Calculated properties

[HSE] monoclinic zirconia, N at the O position neighboring N at the O position, net charge +1, electron spin 1/2, host O sites with 3 bonds to Zr averaging 2.09 Å and 3 averaging 2.09 Å, symmetry close to C1: spin population summed over all N atoms = 0.83 electrons, spin population summed over all O atoms = 0.08 electrons, spin population summed over all Zr atoms = 0.09 electrons
[HSE] zirconium silicate (I4_1/amd, No. 141), N at the O position, q = +2, S = 1/2, approximately C1 symmetry (remark: a lower, rearranged state exists): spin population summed over all N atoms = 0.80 electrons, spin population summed over all O atoms = 0.19 electrons, spin population summed over all Si atoms = 0.01 electrons, spin population summed over all Zr atoms = 0.00 electrons
[HSE] β-Si3N4 (P63/m), vanadium (V, which isn't a vacancy) on Si's site, charge -2, spin 3/2, about Cs symmetry: spin population summed over all N atoms = 0.31 electrons, spin population summed over all Si atoms = 0.19 electrons, spin population summed over all V atoms = 2.50 electrons
[PBEsol on HSE06 geometries] α-quartz silica (P3_221, No. 154), N at the O position neighboring S at the O position, q = 0, S = 1/2, approximately C1 symmetry: spin population summed over all N atoms = 0.64 electrons, spin population summed over all O atoms = 0.11 electrons, spin population summed over all S atoms = 0.23 electrons, spin population summed over all Si atoms = 0.03 electrons
[HSE] rutile tin dioxide (P4_2/mnm, No. 136), N at the O position neighboring Zn at the Sn position, q = 0, S = 1/2, approximately C1 symmetry: spin population summed over all N atoms = 0.69 electrons, spin population summed over all O atoms = 0.30 electrons, spin population summed over all Sn atoms = 0.00 electrons, spin population summed over all Zn atoms = 0.01 electrons